{"formula": "intermetallic V₂CuGa", "sg": "P2₁/m, #11", "case": "(010) surface plane, 9.4 Å film", "xc": "HISS", "calculated band gap [eV]": 0.00}
{"formula": "Ti2FeIn", "case": "(110) film, about 8 Å thick (on the ordered crystal's own axes)", "xc": "PBEsol", "calculated band gap [eV]": 0.00}
{"formula": "indium gallium vanadium oxide (InGaV₂O₈)", "sg": "P2, #3", "xc": "B1WC", "calculated band gap [eV]": 2.95}
{"formula": "intermetallic Ni₂AuSn₄", "sg": "R3̄m, #166", "xc": "HSE06", "calculated band gap [eV]": 0.00}
{"formula": "Na3Tl2Br5", "sg": "C2/m", "case": "(100) surface, 18.9 Å film", "xc": "HSE03+SOC", "calculated band gap [eV]": 3.65}
{"formula": "lanthanum chromium nitride (La₃Cr₂N₆)", "sg": "I4/mmm, #139", "case": "(101) surface plane, 11.2 Å film", "xc": "HSE06", "calculated band gap [eV]": 0.00}
{"formula": "magnesium titanium oxide (MgTi₃O₆)", "case": "film with its surfaces parallel to the (112̄0) planes, about 8 Å thick (on the ordered crystal's own axes)", "xc": "HSE06", "calculated band gap [eV]": 0.78}
{"formula": "La3Al5SnO14", "sg": "P321", "xc": "HSE06", "calculated band gap [eV]": 5.85}
{"formula": "titanium tantalum niobium germanide (TiTa₃Nb₂Ge₃)", "sg": "R3, #146", "xc": "HSE06", "calculated band gap [eV]": 0.00}
{"formula": "NiGeO₃", "sg": "R3̄, #148", "case": "(0001) surface plane, 13.6 Å film", "xc": "vdW-DF-cx", "calculated band gap [eV]": 0.50}
{"formula": "zirconium iron antimonide (ZrFeSb)", "sg": "P6₃mc, #186", "case": "(101̄0) surface plane, 11.2 Å film", "xc": "LDA", "calculated band gap [eV]": 0.00}
{"formula": "iron arsenide (Fe₃As)", "sg": "P6₃/mmc, #194", "case": "(0001) surface plane, 4.2 Å film", "xc": "r2SCAN", "calculated band gap [eV]": 0.00}